Computed values

Task: estimate the r2SCAN+rVV10 result for the (001) facet of Sr3Ge2O7 (space group I4/mmm).
Answer: surface energy γ 0.83 J/m²